the Wannier-Mott model (on r2SCAN's masses and permittivity) predicts that InTeS [P21/c] (remark: by the Wannier-Mott model) has a calculated binding energy of the exciton that the optical gap counts of 0.05 eV.